Computed values

* Rb2CuVS4 in Fddd, no. 70: r2SCAN+rVV10 Rb root mean square displacement (1D RMSD) at 298 K 0.150 Å, Cu root mean square displacement (1D RMSD) at 298 K 0.132 Å, V root mean square displacement (1D RMSD) at 298 K 0.107 Å, S root mean square displacement (1D RMSD) at 298 K 0.132 Å